DFT results

At the DFT-r2SCAN level, tetragonal Ag1 Au2 In1 Sb2 (#115) shows a density of states within about 0.2 eV of the Fermi energy of 0.317 states/eV per atom.
According to vdW-DF3-opt1, HfZrAg4 (Immm) has a density of states within about 0.2 eV of the Fermi energy of 0.664 states/eV per atom.
At the vdW-DF3-opt2 level, Ag7Cu (P4/mmm) shows a density of states within about 0.2 eV of the Fermi energy of 0.277 states/eV per atom.
At the DFT-PBEsol level, AlMo5W3 (Imm2) shows a density of states within about 0.2 eV of the Fermi energy of 0.505 states/eV per atom.
According to DFT-r2SCAN, cubic Cr1 Rh3 (#221) (biaxial ε∥ = -1%, (001) plane) has a density of states within about 0.2 eV of the Fermi energy of 0.994 states/eV per atom, an avg. Fermi velocity vF of 5.067 10⁵ m/s, a spin polarization ratio near the Fermi energy of 22.91 % and a maximum atom-resolved spin moment of 2.644 μ_B.
According to DFT (LDA), monoclinic S4 Sn2 Te2 V1 (#8) has a density of states within about 0.2 eV of the Fermi energy of 0.427 states/eV per atom.
According to DFT-r2SCAN, CoPtAs (P4/nmm) (on the lattice of CoNiAs) has a density of states within about 0.2 eV of the Fermi energy of 0.243 states/eV per atom.
According to DFT-HSE06, monoclinic Au1 Sn1 (#11) has a density of states within about 0.2 eV of the Fermi energy of 0.336 states/eV per atom and an avg. Fermi velocity vF of 12.10 10⁵ m/s.
At the rev-vdW-DF2 level, trigonal Nb1 S1 Te3 Zr1 (#156) shows a density of states within about 0.2 eV of the Fermi energy of 0.730 states/eV per atom.
According to HSE06+D3(BJ), monoclinic Cu1 F1 O1 (#12) has a density of states within about 0.2 eV of the Fermi energy of 0.191 states/eV per atom, a spin polarization ratio near the Fermi energy of -100 % and a maximum atom-resolved spin moment of 0.441 μ_B.
According to GW (G0W0 from PBE), tetragonal P (elemental phosphorus) (#139) has a density of states within about 0.2 eV of the Fermi energy of 0.604 states/eV per atom.
At the DFT-PBEsol level, VGe2 (P6222) (-1% biaxial strain in the (0001) plane) (remark: doubtful: the average over energy may be far from the value at the Fermi level itself, and can even change the other way) shows a density of states within about 0.2 eV of the Fermi energy of 0.637 states/eV per atom.